[HSE06 hybrid DFT] diamond cubic Si (space group Fd-3m), In on Si's site next to a vacancy of Si, charge -2, spin 1/2, about C2h symmetry, nucleus: Si with 4 Si at 2.35 to 2.36 Å, 3.91 Å from the atom with the most spin, mean of 4 alike: net spin on the atom (in its Voronoi cell) = 0.014 electrons, net s spin on the atom (in its PAW sphere) = 0.001 electrons, net p spin on the atom (in its PAW sphere) = 0.006 electrons